Calculations on Ba2AgO2Cl (R-3m) with r²SCAN yield a rigidity modulus of 14 GPa and a Young's modulus of 39 GPa.
Calculations on ZrCu$_2$Zn (Fm-3m) with r2SCAN+rVV10 yield a rigidity modulus of 52 GPa and a Young's modulus of 138 GPa.